1. wurtzite ZnO (P63mc), Li on Zn's site next to a vacancy of Zn, charge -1, spin 1, about C1 symmetry, nucleus: Zn with 4 O at 1.95 to 1.97 Å, 1.97 Å from the atom with the most spin, the higher in isotropic coupling's size of 2 such: HSE06 hybrid DFT (remark: the isotropic part lacks core polarization) ⁶⁷Zn HFC tensor eigenvalue of least magnitude -9.24 MHz, intermediate-magnitude principal value of the ⁶⁷Zn hyperfine tensor -9.68 MHz, principal component of A(⁶⁷Zn) with the largest absolute value -12.1 MHz